Computed values

SiF₂ adsorbed on hydroxylated α-cristobalite SiO₂(101) with 4.9 single Si–OH groups per nm², not dissociated, surface concentration 0.61E14 cm-2; ωB97M-V//r²SCAN+rVV10 (remark: the same calculation in r2SCAN+rVV10 missed its lab check; at best metastable, as a reacted form is lower in r2SCAN+rVV10); E_ad (negative values indicate attraction to the surface): -0.72 eV
MoCl5 adsorbed on bare Si(100), with buckled dimers (p(2×2)), coverage 0.85 per nm², intact; ωB97M-V//r²SCAN+rVV10 (remark: the same calculation in r2SCAN+rVV10 missed its lab check; at best metastable, as a reacted form is lower in r2SCAN+rVV10); E_ad (negative values indicate attraction to the surface): -5.42 eV
HNMe2 adsorbed on fluorinated α-Al2O3(0001), with 15.3 bridging F per nm², coverage 0.73 per nm², intact; r²SCAN+rVV10 (remark: not checked against measurements); E_ad (negative values indicate attraction to the surface): -0.27 eV
Ru(chd)(CO)3 adsorbed on Ru(0001) precovered with 1.3 chd per nm², 1.59 nm² cell, chd: 1,3-cyclohexadiene; rev-vdW-DF2 (remark: this method missed its lab check on clean surfaces; the search may have missed a lower arrangement of the layer); adsorption energy, with more negative values meaning stronger binding: -3.69 eV; change in adsorption energy relative to the clean surface (positive = weaker binding): 0.05 eV
Ru(EtCp)2 adsorbed on bare monoclinic HfO2(-111), not dissociated, surface concentration 0.76E14 cm-2; RPBE-D3//r²SCAN+rVV10 (remark: not checked against measurements); E_ad (negative values indicate attraction to the surface): -1.00 eV
CoCp2 adsorbed on bare Ge(100), with buckled dimers (p(2×2)), not dissociated, surface concentration 0.78E14 cm-2; rev-vdW-DF2//r²SCAN+rVV10 (remark: the same calculation in r2SCAN+rVV10 missed its lab check; partly dissociated, with a bond stretched by over 18%; a dense layer's value rather than a lone molecule's); E_ad (negative values indicate attraction to the surface): -1.25 eV
HCHO adsorbed on β-Si3N4(0001) with 6.0 NH2 and 6.0 NH per nm², coverage 0.67 per nm², intact; r²SCAN+rVV10 (remark: not checked against measurements; at best metastable, as a reacted form is lower in r2SCAN+rVV10); E_ad (negative values indicate attraction to the surface): -0.40 eV
SiH4 adsorbed on AlN(10-10), with one F on each top Al and one H on each top N, coverage 1.08 per nm², intact; RPBE-D3//r²SCAN+rVV10 (remark: not checked against measurements); E_ad (negative values indicate attraction to the surface): -0.28 eV